F-43m ZrCoBi(110) on F-43m AlSb(110) was studied in r2SCAN+rVV10, where its work of separation (WoS) equals 2.10 J/m^2, its shortest interfacial contact distance equals 2.55 Å and its interfacial dipole equals -0.195 eV.
Within r2SCAN+rVV10, Te4O9(0001) [R-3] on tungsten disulfide (0001) [P63/mmc] is found to have a work of separation (WoS) of 0.290 J/m^2, a shortest interfacial contact distance of 3.26 Å and an interfacial dipole of -0.0486 eV.
Ba2Nb5O9(001) [P4/mmm] on molybdenum ditelluride (001) [P21/m] was studied in r2SCAN+rVV10, where its work of separation (WoS) equals 1.01 J/m^2, its shortest interfacial contact distance equals 3.30 Å and its contact potential equals -2.76 eV.
Pna21 MgSiN2(010) on R-3m B(01-12) was studied in r2SCAN+rVV10, where its work of separation (WoS) equals 4.45 J/m^2, its shortest interfacial contact distance equals 1.52 Å and its interfacial dipole equals -1.56 eV.